formula, symmetry, theory, G_Hill [GPa], modulus of elasticity (Hill average) [GPa], relative total energy (P63/m phase taken as zero) [meV atom⁻¹], experimental value
Ge3N4, I-43d, SevenNet-l3i5 (machine-learned potential), 98.91, 251.2, 58.48, "Ge3N4 (γ, spinel, Fd-3m): shear modulus = 141 GPa (nanoindentation)"